| crystal | case | theory | remark | result |
|---|---|---|---|---|
| a-Si3N4 with 4.3 NH2/nm² and 4.3 NH/nm² | reaction NH2* + toluidine → C7H8N* + NH3 (toluidine = p-toluidine), 1.16 nm² cell, gas at 10 Pa | transition-state theory on ωB97M-V//r2SCAN+rVV10 | r2SCAN+rVV10 missed its lab check on sticking probabilities; crowded by its periodic images; its edge-sharing tetrahedra may be unusually reactive; one patch of a glass that a learned potential made; the slab has a lower form; with estimated vibrations | log10 of the first-order rate constant for reaction of the adsorbed species, in s⁻¹, at 250 °C -6.7 |
| methylated amorphous SiO2 (a model of SiOCH), with 2.8 Si-CH3 and 1.4 OH per nm², carrying the product of Ru(chd)(CO)3 → Ru(chd)(CO)2* + CO | reaction Ru(chd)(CO)2* + H2 → Ru(chd)(CO)(H2)* + CO, 1.45 nm² cell, gas at 10 Pa | transition-state theory on optB88-vdW//r2SCAN+rVV10 | not checked against measurements; an approximate top, which may be no true saddle; an unconfirmed saddle; one patch of a glass that a learned potential made; the slab may have a lower form; with estimated vibrations | log10 of the first-order rate constant for reaction of the adsorbed species, in s⁻¹, at 250 °C -4.7 |
| a-Al2O3 (7.2 OH/nm²) | reaction O-H* + Mo(PhEt)2 → O-Mo(PhEt)(PhEt·H)* (Mo(PhEt)2 = bis(ethylbenzene)molybdenum) at a full inhibitor layer of butylphosphonic acid (bound by BuPO3H2 + OH* → PC4H10O3* + H2O; 5.4 per nm²), less one molecule per cell,, 1.11 nm² cell, gas at 10 Pa | transition-state theory on optB88-vdW//r2SCAN+rVV10 | not checked against measurements; crowded by its periodic images; from a constrained structure, not a true saddle; one patch of a glass that a learned potential made; the reference layer relaxed to a lower form; the slab has a lower form; with estimated vibrations | log10 of the first-order rate constant for reaction of the adsorbed species, in s⁻¹, at 250 °C -71.8 |
| pristine Ru(0001) | reaction [C6H17N2Si]* + MoO2Cl2 → Cl* + [C6H17N2Si]MoO2Cl* at a full inhibitor layer of bis(dimethylamino)dimethylsilane (bound by SiMe2(NMe2)2 → SiC6H17N2* + ½ H2; 1.9 per nm²), 1.57 nm² cell, gas at 10 Pa | transition-state theory on rev-vdW-DF2//r2SCAN+rVV10 | not checked against measurements; from a constrained structure, not a true saddle; the adsorbed precursor is ionized, so this holds only at about one per cell; with estimated vibrations | log10 of the first-order rate constant for reaction of the adsorbed species, in s⁻¹, at 400 °C 3.9 |